DFT results

HSE06 gives the Hf5 Mo1 Ru4(101) surface in P4/mmm (film thickness 6.3 Å) a work function φ of 3.7 eV.
r²SCAN gives a neutral Te-on-S antisite (site 3 of 3) in Cd3Hg3S5Te in Cm (36-atom cell, from the pure elements) (remark: doubtful: it includes the strain energy of another functional's geometry) an energy of formation of 0.6 eV.
r²SCAN+D3(BJ) predicts that Zr6C3N2 in C2/m has a formation energy of -1.4 eV/atom.
LDA predicts that Cu3SbS4 in Pmn21 has a density of states within about 0.4 eV of the Fermi energy of 0.269 states/eV per atom.
HSE06 gives a (100) film of LaAg4Al2 (about 10 Å thick (on the ordered crystal's own axes), with Au for the outermost Ag) a calculated bandgap energy of 0.0 eV.
PBEsol gives the (11-20) surface plane of rubidium hexafluororuthenate(V) in R-3m (film thickness 11.7 Å) an electron affinity χ of 6.7 eV.
MACE-MPA-0 (machine-learned potential) predicts that Ag1 Au3 Hg4 S4 in P-1 has a G_H of 7.18 GPa, a Young's modulus E in the Hill approximation of 19.57 GPa, a frequency of the highest optical mode at Γ in the computed cell of 331.5 1/cm, a VRH Poisson's ratio of 0.362, a longitudinal acoustic velocity (polycrystalline average) of 1.973 km s⁻¹ and an isotropic aggregate V_S of 0.916 km s⁻¹.
r²SCAN gives the Ir3 Rh2(110) surface in I4/mmm (film thickness 5.7 Å) a density of states within about 0.2 eV of the Fermi energy of 1.341 states/eV per atom.
PET-OMat-S+D3(BJ) (machine-learned potential) predicts that the Ho1 Li1 Se2(11-20) surface in R-3m (film thickness 4.0 Å) has a surface energy per unit area of 0.8 J/m2.
optB86b-vdW predicts that In1 Pb1 Ru1 in Imma (remark: doubtful: it includes the strain energy of another functional's geometry) has an alloy formation enthalpy from the P4/mmm parent compounds RuIn₂ and RuPb₂ of 21.02 meV/atom.
HSE06 predicts that neutral Va_Pt in Nb2 Pt1 Si2 in C2/m (calculated in a cell of 30 atoms) (remark: doubtful: the average over energy may be far from the value at the Fermi level itself, and can even change the other way) has a density of states within about 0.4 eV of the Fermi energy of 0.281 states/eV per atom.
PBEsol predicts that neutral Cᵢ in Fe6 In1 N2 Zn1 in Fm-3m (calculated in a cell of 40 atoms) has a largest host-atom relaxation distance of 0.308 Å.
PET-OMat-S (machine-learned potential) predicts that neutral Nᵢ in Al3 Co2 Ni1 in P4/mmm (vs. pure elements, 24 atoms/cell) has an energy of formation of 1.5 eV.
PBEsol predicts that Hg2 Se2 Te1 Zn1 in P1 has a formation energy of -0.3 eV/atom.
LDA predicts that the Hf2 In1 Zn1(110) surface in P4/mmm (film thickness 10.7 Å) has a surface energy per unit area of 1.7 J/m2.
r²SCAN predicts that neutral Hᵢ in Cr1 Pt3 Si4 Y2 in P-4m2 (calculated in a cell of 30 atoms) has a largest host-atom relaxation distance of 0.056 Å.
r²SCAN predicts that S_Br in As3 Br1 O6 Pb2 in P2₁/m (1-in-4 replacement) has a ΔE_sub of 2.8 eV.
OFR2 gives As_Si in Co2 Si2 Zr1 in I4/mmm (1-in-10 replacement) (remark: doubtful: it includes the strain energy of another functional's geometry) a ΔE_sub of 0.5 eV.
r²SCAN gives Cu2 In5 Sr1 in C2/m a density of states within about 0.2 eV of the Fermi energy of 0.293 states/eV per atom.
r²SCAN gives Sc9Ni3PtAu5 in Cm (far pair) a shortest Pt–Pt distance of 4.547 Å.
HSE06 gives Cr_Nb in MAX-phase niobium gallium carbide (1-in-16 replacement) a density of states within about 0.4 eV of the Fermi energy of 0.321 states/eV per atom.
optB88-vdW predicts that Fe2 Ni7 in P-31m has a magnetic moment of 1.1 μ_B/atom.
optB88-vdW gives P_O in tetragonal rutile tin dioxide (doped with 12.5% phosphorus) a net spin magnetisation per cell of 0.984 μB and a largest on-site spin moment of 0.389 μB.
PET-OMAD-S (machine-learned potential) predicts that As_Si (5-fold site) in Ag1 Au4 Ba2 Si3 in C222 (1-in-9 replacement) has a ΔE_sub of -0.3 eV.
v2-sregTM predicts that the Cr1 Ir1 Si1 V1(110) surface in F-43m (film thickness 4.1 Å) (remark: doubtful) has a density of states within about 0.2 eV of the Fermi energy of 0.671 states/eV per atom, a near-E_F spin polarization of -22.28 % and a largest on-site spin moment of 2.540 μB.
r²SCAN+D3(BJ)-ATM+SOC predicts that B_C in C1 Mo3 N5 Nb3 in P3m1 (1-in-4 replacement) has a density of states within about 0.4 eV of the Fermi energy of 0.438 states/eV per atom.
PBEsol gives the Co1 Sc1 Zr2(100) surface in Pnma (film thickness 15.4 Å) a density of states within about 0.2 eV of the Fermi energy of 1.254 states/eV per atom.
HSE12 predicts that Cu1 Rh3 in P-6m2 has a calculated bandgap energy of 0.0 eV.
r²SCAN predicts that the (100) surface of KCaBrI2 in P21/m (17.5 Å film) has a calculated direct band gap of 4.474 eV.
PBEsol predicts that YTi2Ga2 in I4/mmm has an incompressibility of 95 GPa.
PBEsol predicts that a neutral H interstitial in Hf9TiIn2 in P4/mmm (24-atom cell) has a density of states within about 0.4 eV of the Fermi energy of 1.005 states/eV per atom.
EV93 predicts that Hf3 S4 Te2 in P3m1 has a density of states within about 0.4 eV of the Fermi energy of 0.203 states/eV per atom.